{"formula": "nitrogen-vacancy–oxygen complex near the interface of Al2O3-capped GaN(0001)", "case": "depth 0.9 Å in the GaN, N-polar (000-1) face against Al2O3, interface 2", "xc": "DFT (r2SCAN)", "remark": "one site in one model; shallow levels aren't counted", "stable charge from the valence band maximum to the conduction band minimum of GaN [e]": 1}
{"formula": "reaction Ru(CH2CHCH2)2(cod)* → Ru(CH2CHCH2)(cod)* + CH2CHCH2* on Ru(0001) precovered with 7.5 O per nm²", "case": "1.59 nm² cell, cod: 1,5-cyclooctadiene", "xc": "RPBE//rev-vdW-DF2", "remark": "the saddle is mainly another motion than the bond's breaking; the clean surface's value is doubtful", "change in apparent activation energy relative to the clean surface, both measured from the gas phase [eV]": 0.37}
{"formula": "O vacancy decorated with 2 H atoms in the interfacial region of SiO2 on the polar faces of GaN", "case": "amorphous SiO2 on GaN(000-1) (N face), interface no. 2, 1.4 Å from the interface into the SiO2", "xc": "HISS", "remark": "one site in one model; shallow levels aren't counted; the passivant doesn't stay bonded at the defect; a nearby site is lower; a lower state of another sort isn't counted; includes a wider rearrangement of the stack", "thermodynamically stable charge state for E_F at the GaN valence band maximum [e]": 4, "q (E_F at GaN CBM) [e]": 0.00}
{"formula": "diffusion of Cl along the Σ11 (113)[1-10] symmetric tilt GB in fcc Cu", "xc": "DFT-PBEsol", "remark": "the same calculation in r2SCAN missed its lab check", "ΔE_sub of Cl relative to the most stable Cl state there [eV]": 0.00, "relative stability of the Cl_Cu–V_Cu pair (energy above the most stable Cl state there) [eV]": 0.30, "energy penalty for Cl as an interstitial or interstitialcy relative to its most stable state there [eV]": 1.35}
{"formula": "AlCl3* dissociation to AlCl2* and Cl* on the Al/Ni-terminated NiAl(110) surface at a preadsorbed CO coverage of 8.5 nm⁻²", "case": "supercell area of 0.94 nm²", "xc": "harmonic transition-state theory on r2SCAN+rVV10//rev-vdW-DF2", "remark": "the same calculation in rev-vdW-DF2 missed its lab check on clean surfaces' barriers; the barrier may be too high, as the path starts above the reactants' lowest state; the saddle has no imaginary mode on a rigid slab; any barrier to entering the layer is left out; may be too fast, as any rise to the separated fragments isn't counted", "common logarithm of the reaction probability per surface collision from the gas phase at 300 °C, layer blocking not included": -3.7}
{"formula": "TiN", "sg": "#225", "case": "free-standing (100) slab, 1.06 nm thick,, slab of 5 atomic layers, ordered O adlayer (5.6 atoms/nm²) on the top surface, 300 K, transport along [011]", "xc": "PBEsol on rescaled r2SCAN geometries", "remark": "not checked against measurements; partly reconstructed from the ideal cut", "conductance per unit width in the ballistic limit (Fermi energy shifted by -0.2 eV) [G₀/nm]": 12.1, "conductance per unit width in the ballistic limit (Fermi energy shifted by -0.1 eV) [G₀/nm]": 12.4, "conductance per unit width in the ballistic limit (Fermi energy shifted by +0.1 eV) [G₀/nm]": 14.2, "conductance per unit width in the ballistic limit (Fermi energy shifted by +0.2 eV) [G₀/nm]": 15.7}
{"formula": "(110) surface of silicon with every outermost atom terminated by a single hydrogen atom", "case": "etch step (*Si)(*SiH)2SiBr + H2O(g) → (*Si)(*SiH)SiBr(OH) + *SiH2 (H2O breaking the Si-Si chain bond), cell area 1.25 nm²", "xc": "HSE06-D3(BJ)//r2SCAN+rVV10", "remark": "its k-points omit Γ, so the gap may be too wide", "theoretical E_g of the thin slab before reaction, surface states included [eV]": 2.51, "slab valence band maximum (VBM) including surface states, relative to vacuum, before reaction [eV]": -5.71, "slab conduction band minimum (CBM) including surface states, relative to vacuum, before reaction [eV]": -3.20, "theoretical E_gap (thin slab, incl. surface states, TS) [eV]": 2.40, "theoretical bandgap of the thin slab with surface states in the adsorbed-product configuration [eV]": 2.47}
{"formula": "outward diffusion of B at the Rh(100) surface", "case": "1.7 B atoms/nm², from its most stable site 2.15 to 4.3 Å deep to that up to 2.15 Å deep", "xc": "r2SCAN+rVV10 on rescaled rev-vdW-DF2 geometries", "remark": "not checked against measurements", "energy barrier for the entire pathway, neglecting zero-point vibrational energy [eV]": 1.91}
{"formula": "one H2O molecule on free-standing graphene with a 16-atom hole (four rings, fused as in pyrene) whose 10 rim atoms each carry one F", "case": "bound by physisorption", "xc": "HSE06-D3(BJ) on r2SCAN+rVV10 geometries", "remark": "the spin state depends on the k-mesh", "M_tot (spin) [Bohr magnetons]": 0.95}
{"formula": "α-quartz SiO2(0001) with 9.7 geminal silanols per nm²", "case": "reaction O-H* + Si2Cl6 → O-Si(SiCl3)Cl2* + HCl (first ligand exchange; SiCl3 = trichlorosilyl), 1.44 nm² cell", "xc": "r2SCAN+rVV10", "remark": "the saddle covers only part of the step", "lower bound on the TS imaginary frequency [cm^-1]": 69}
{"formula": "gas-phase dissociative ionization e⁻ + BMe2(Me-amd) → BMe(Me-amd) + CH3⁺ + 2 e⁻", "case": "Me-amd: N,N'-dimethylacetamidinato", "xc": "B2GP-PLYP-D3(BJ)//ωB97X-D3(BJ)", "remark": "not checked against measurements", "thermodynamic threshold energy at 0 K [eV]": 13.15}
{"formula": "reaction Co(tmeda)Cl2* → Co(tmeda)Cl* + Cl* on Si-terminated CoSi2(111) precovered with 8.1 H per nm²", "case": "1.49 nm² cell, tmeda: tetramethylethylenediamine", "xc": "RPBE//rev-vdW-DF2", "remark": "the layer has a lower arrangement that the search missed; the barrier may be far too high, as the path may not begin at the reactant's lowest pose; the barrier may be far too high, as the top wasn't joined to the reactant; no saddle, as the path falls straight to the products", "highest energy on the proposed pathway, relative to the vapour-phase reactant [eV]": 0.00}
{"formula": "clean GaAs(110) slab", "case": "surface Ga atom (bonded to 3 As, and to Cl of the adsorbate; 0.5 Å below the adsorbate-free surface's top heavy atom) beside intact adsorbed ZrCl4, 0.74 nm⁻² coverage", "xc": "r2SCAN ΔSCF on r2SCAN+rVV10 geometries", "remark": "its lab check passed, but had no case like this", "XPS chemical shift of Ga 2p3/2 from the substrate component [eV]": 0.22, "Ga 2p3/2 XPS shift due to initial-state effects, measured from the substrate's own peak [eV]": -0.04, "final-state component of the Ga 2p3/2 CLS (referenced to the substrate line) [eV]": 0.26}
{"formula": "α-AlF3(01-12) at its fivefold site", "case": "ligand transfer F* + GeCl4 → Cl* + GeFCl3, which hands Cl to a top Al atom (originally bonded to 5 F), 1.92 nm² cell", "xc": "ωB97M-V//r2SCAN+rVV10", "remark": "not checked against measurements; the ligand ends on another atom", "reaction energy from the most stable bound state found to the separated products [eV]": 1.46}
{"formula": "ordered Ga0.25Al0.75P", "sg": "#215", "case": "Nb_Ga, alloy with an ordered atomic arrangement", "xc": "DD-RSH-CAM", "remark": "a charge may not be stable", "minimum stable charge q_min [e]": -1}
{"formula": "two H at a single O vacancy site in amorphous In Ga oxide with In and Ga in the atomic ratio 1:2", "case": "site-averaged value", "xc": "HSE06 (relaxed in HSE06)", "remark": "a learned potential made the glass; not checked against measurements", "energy of reaction per H for incorporation of H from H2 gas into the vacancy, q = +2 before and 0 after filling, E_F at CBM (negative = exothermic) [eV]": 0.07}
{"formula": "near-interface Si dangling bond backed by three Si, Al2O3 on Si(001)", "case": "0.9 Å into the Si from interface 1, the upper (001) face of Si against Al2O3, total charge 0, reaction: Si-H + NH3 → Si-NH2 + H2", "xc": "hybrid DFT (HSE06)", "remark": "one path at one site in one model; an end point may not be fully relaxed; not checked against measurements", "FS energy vs. lone neutral passivated center and NH3(g) [eV]": 0.34}
{"formula": "aqueous reaction Si(NH2)2(OH)-N(SiH3)2 + H2F3⁻ (Si–N scission, SiN_x cluster model)", "case": "microsolvated by 3 extra waters, 1 mol/L etchant, associative route", "xc": "PBE0-D3(BJ)/SMD//B3LYP-D4", "remark": "this method missed its lab check; in ωB97M-V/SMD it lies below a neighboring minimum, so is no barrier from that side", "fourth transition-state free energy with respect to infinitely separated reactants (hydrogen transfer, 25 °C) [kJ/mol]": -3.9, "Gibbs free energy of TS5 (H transfer) relative to the separated reactants at 25 °C [kJ/mol]": -2.7}
{"formula": "gaseous RuBr(CO)3", "case": "name: bromotricarbonylruthenium", "xc": "binary-encounter-Bethe (BEB) theory on Hartree-Fock orbitals with an ωB97M-V threshold", "remark": "not checked against measurements", "total electron-impact ionization cross section at 10 eV [Å²]": 0.230, "total electron-impact ionization cross section at 12 eV [Å²]": 1.04}
{"formula": "amorphous gallium-zinc oxide (1:1 Ga:Zn)", "case": "Zn atom (bonded to 4 O; to 5 O without the defect; 3.42 Å from the defect) at interstitial H (charge -1; as H on metal; nearest metals Zn at 1.7 Å, Zn at 1.7 Å, Ga at 2.6 Å, Ga at 3.0 Å and Zn at 3.4 Å)", "xc": "DFT (r2SCAN)", "remark": "such values missed their lab check; a learned potential made the glass; the structure isn't a minimum in HSE06; usually not the lowest form at this charge", "zinc-67 quadrupolar coupling C_Q [MHz]": 25.6, "EFG asymmetry parameter η": 0.42}
{"formula": "clean Si0.5Ge0.5(100) with the p(2×2) buckled-dimer reconstruction", "case": "one impact of a neutral 5 eV H atom, impacting along the normal, in-plane distances 0.80 Å from the uppermost Ge and 1.81 Å from an Ge 1.5 Å below the top, at 0 K, when the force on the projectile peaks", "xc": "r2SCAN molecular dynamics", "remark": "one trajectory, not a mean", "projectile force F_proj [eV/Å]": 26.5, "distance between the projectile and the nearest Ge atom [Å]": 1.04, "vertical distance of the projectile below the host's top atom (negative above it) [Å]": -0.66, "projectile kinetic energy [eV]": 2.51}
{"formula": "fluorinated rutile TiO2(110), with 5.2 terminal F and 5.2 bridging F per nm²", "case": "C atom (bonded to 3 H and O) of intact adsorbed MeOH, coverage 0.87 per nm²", "xc": "r2SCAN on r2SCAN+rVV10 geometries", "remark": "one of several forms of this termination; the surface is metastable, as it has a lower form", "Bader effective charge of carbon in the ground state [e]": 0.43, "Bader charge on C in the core-hole state, including the charge of the hole [e]": -0.59, "Bader electrons gained by the adsorbate upon core-hole creation (overestimates the charge transfer)": 0.16}
{"formula": "oxygen outdiffusion at the platinum (111) surface", "case": "O overlayer of areal density 10.6 nm⁻² (5 atoms per cell), most weakly held atom rising from its optimal site 2.15 to 4.3 Å beneath the surface to its optimal site no more than 2.15 Å beneath it, remainder left adsorbed", "xc": "r2SCAN+rVV10 on rescaled rev-vdW-DF2 geometries", "remark": "not checked against measurements; the layer reconstructs the surface, and other reconstructions may be lower; a whole plane shifted sideways, so it may depend on the slab's size; metastable, as a structure with a displaced host atom lies lower; the saddle leads to a state with a displaced host atom; not the effective barrier, as the route passes a lower minimum that would trap the atom", "saddle-point energy relative to the initial site, ZPE not included [eV]": 0.23}
{"formula": "gas-phase addition Mo((CH3)3CN)2Cl2 + Si2H6 → Mo(SiH3NC(CH3)3)((CH3)3CN)(SiH3)Cl2", "xc": "transition-state theory with Eckart tunneling on ωB97M-V//ωB97X-D3(BJ)", "remark": "not checked against measurements; may be far slower at low pressure", "log10 of the per-collision reaction probability at 100 °C in the high-pressure limit": -21.5, "log10 of the per-collision reaction probability at 200 °C in the high-pressure limit": -18.3, "log10 of the per-collision reaction probability at 300 °C in the high-pressure limit": -16.2, "log10 of the per-collision reaction probability at 400 °C in the high-pressure limit": -14.7}